Simulation summary

Task: estimate the DFT-LDA result for an arsenic atom occupying a selenium lattice site (As_Se) in FeRbSe₂ [C2/c, no. 15] (substituted fraction x = 1/16).
Answer: net spin magnetisation per cell 0.983 μ_B and highest spin magnetic moment among all atomic sites 3.266 μ_B

Task: estimate the DFT (PBEsol) result for the (10-10) surface of Mg2Ga [P-62m] (6.7 Å film) (remark: doubtful).
Answer: electronic DOS in a window of about ±0.2 eV centered on the Fermi energy 0.357 states/eV per atom

Q: What does MACE-MPA-0 (machine-learned potential) give for ordered Sr₀.₃₇₅Ca₀.₆₂₅ [R3̄m, no. 166]?
A: The bulk modulus B_0 is 15 GPa.

Task: estimate the DFT (r2SCAN) result for B substituting for Cu in SrCu2O2 [I41/amd] (12.5% B).
Answer: lattice parameter c 9.647 Å, average of the 2 shortest interatomic distances from the doping site 1.390 Å and relative change in volume per atom 0.195 %

Task: estimate the hybrid DFT (HSE06) result for the (100) surface of TiVW [P4/nmm] (7.7 Å film).
Answer: electronic DOS in a window of about ±0.2 eV centered on the Fermi energy 0.627 states/eV per atom

Task: estimate the SevenNet-l3i5 (machine-learned potential) result for a molybdenum atom occupying a palladium lattice site (Mo_Pd) (site 1 of 2) in D022 Pd₃Ta (substituted fraction x = 1/27).
Answer: substitutional energy 1.15 eV

Q: What does MACE-MPA-0 (machine-learned potential) give for the neutral yttrium vacancy (V_Y) in Cu₆YO₈ [Fm3̄m, no. 225] (60-atom supercell, referenced to the pure elements)?
A: The formation enthalpy is 10.88 eV.

Task: estimate the DFT (r2SCAN) result for VNb₂ZrN₄ [Imm2, no. 44].
Answer: ΔH_f -1.39 eV per atom

Task: estimate the LAK result for a nickel atom occupying a niobium lattice site (Ni_Nb) in tetragonal perovskite potassium metaniobate (Ni doping level: 25%).
Answer: net spin magnetisation per cell 1 μ_B and highest spin magnetic moment among all atomic sites 0.118 μ_B

Q: What does r2SCAN+D3(BJ)-ATM give for Ir₃Ba₂O₈ [C2/m, no. 12]?
A: The electronic DOS in a window of about ±0.4 eV centered on the Fermi energy is 0.436 states/eV per atom.

Q: What does hybrid DFT (HSE06) give for the (11-20) surface of SrPtPoO6 [P312] (8.1 Å film)?
A: The calculated lowest direct band-gap energy E_dir is 1.336 eV.

Task: estimate the SG4 result for Au₆Zr₂Sc (100) [C2/m, no. 12] (slab thickness = 8.6 Å) (remark: doubtful: it includes the strain energy of another functional's geometry).
Answer: γ_surf 1.97 J/m2

Q: What does HSE12s give for the (110) surface of Rb2MgCdF6 [Fm-3m] (6.0 Å film) (remark: doubtful: it includes the strain energy of another functional's geometry)?
A: The γ_surf is 0.78 J/m2.

Task: estimate the r2SCAN+SOC result for the (110) surface of D03 Ta3W [Fm-3m] (4.6 Å film).
Answer: γ_surf 2.81 J/m2

Q: What does DFT (r2SCAN) give for Ga₄Nb₂Ti (101) [I4/mmm, no. 139] (slab thickness = 12.6 Å)?
A: The E_vac − E_F is 4.51 eV.

Task: estimate the rVV10 result for the neutral iron vacancy (V_Fe) in ordered FeS₀.₅Se₀.₅ [P4mm, no. 99] (periodic cell with 32 atoms) (remark: doubtful).
Answer: avg. 1NN radial relaxation around the defect (+ outward, − inward) -0.020 Å and maximum displacement of a host atom from its unrelaxed position 0.061 Å